iron triantimonide skutterudite by DFT-r2SCAN (remark: with spin-orbit coupling) → decomposition energy (negative if stable) 52 meV/atom
Al2SnTe [No. 122] by DFT-r2SCAN → bulk modulus 47 GPa